Computed values

Within r2SCAN, Ba₂Na₂O₃ (I2₁3, No. 199) is found to have a calculated density of 4.45 g/cm³ and an atomization energy per atom of 4.17 eV atom⁻¹.

K3Be2F7 (P21/c) was studied in HSE06, where its calculated E_gap equals 9.03 eV.

Y₃LiSiS₇ (P6₃, No. 173) was studied in r2SCAN, of the electrons alone, at long wavelengths, where its n_max − n_min equals 0.016 and its index of refraction (n) equals 2.543.

Within r2SCAN+rVV10, NH₄Na₂I₃ (I4̄2m, No. 121) is found to have a frequency of the lowest-lying optical mode of -253 cm^-1 and an ω_max(Γ) with LO–TO splitting of 3400 cm^-1.

Within at 0 K, r2SCAN, HfKCsO₃ (Cc, No. 9) is found to have a max. clamped EO coefficient r_ij of 3.70 pm/V, a constant-strain EO figure of merit n³r in the most favorable direction of 20.1 pm/V and a maximum ratio of clamped n³r to the dielectric constant in the field direction of 2.10 pm/V.

Tc₂PaSi₂ (I4/mmm, No. 139) was studied in r2SCAN, where its calculated E_gap equals 0.00 eV.

Within HSE06, LaSb₅O₁₂ (R3̄m, No. 166) is found to have a calculated minimum direct energy gap of 4.95 eV.

Zn₂Cu₄Pd (C2/m, No. 12) was studied in r2SCAN, where its net spin moment equals 0.00 μB per atom.